Calculated properties

Pt3Pd2 (110) in I4/mmm, 7.8 Å thick layer by HSEsol → vacuum work function 5.55 eV
OsRuP4 in P2/m, Co_Ru, 1 of 8 replaced by rMS-RPBEl → total spin moment per cell 1.004 μB, maximum site-projected spin moment 0.687 μB